Calculated properties

zinc-blende GaAs (F-43m), neutral As-on-Ga antisite, 32-atom cell, Ga-rich by DFT-LDA (remark: doubtful: it includes the strain energy of another functional's geometry) => formation energy E_f 2.57 eV
hexagonal ordered Sn₀.₂₅Ge₀.₇₅ (P6₃mc, no. 186), neutral Ge monovacancy (next to 1 Ge and 3 Sn), Ge-rich environment, 32 atoms per supercell by rSCAN (remark: doubtful: it includes the strain energy of another functional's geometry) => formation energy E_f 1.69 eV
cubic V (Im3̄m, no. 229), neutral vacancy, supercell size: 32 atoms, reference: pure elements by LAK (remark: doubtful: it includes the strain energy of another functional's geometry) => formation energy E_f 2.27 eV [observed: V (bcc, Im-3m): vacancy formation energy = 2.1 eV]
monoclinic ordered Si₀.₅Ge₂.₅N₄ (Pm, no. 6), neutral Ge monovacancy (site 1 of 5), supercell size: 28 atoms, reference: pure elements by DFT (PBEsol) => formation energy E_f 9.40 eV
cubic Ir₇Sc₄Si₆ (Im3̄m, no. 229), neutral Si monovacancy, supercell size: 34 atoms, reference: pure elements by PET-MAD-S 1.6 (machine-learned potential) => formation energy E_f 3.15 eV
In3GaPSb3 (Amm2), neutral Ga vacancy, 32-atom cell, from the pure elements by PET-OMAD-S (machine-learned potential) => formation energy E_f 1.82 eV
YNbO4 (P2/c), neutral H interstitial, 24-atom cell, from the pure elements by SevenNet-0 (machine-learned potential) => formation energy E_f 1.06 eV
rutile GeO₂, neutral Ge monovacancy, Ge-rich environment, 24 atoms per supercell by DFT (PBEsol) => formation energy E_f 11.61 eV
orthorhombic LiGeNbO₅ (Pnma, no. 62), neutral O monovacancy (site 1 of 4), supercell size: 32 atoms, reference: pure elements by MACE-MPA-0+D3(BJ) (machine-learned potential) => formation energy E_f 3.78 eV
altaite (PbTe), neutral Te monovacancy, Te-rich environment, 32 atoms per supercell by PET-OMat-S (machine-learned potential) => formation energy E_f 1.84 eV
kesterite-type ZnCu₂SiSe₄, neutral Cu on the Si site, supercell size: 32 atoms, reference: pure elements by DFT-LDA (remark: doubtful: it includes the strain energy of another functional's geometry) => formation energy E_f 1.67 eV
demicheleite-(Br) (BiSBr), neutral Br on the S site, supercell size: 24 atoms, reference: pure elements by DFT-LDA (remark: doubtful: it includes the strain energy of another functional's geometry) => formation energy E_f 0.26 eV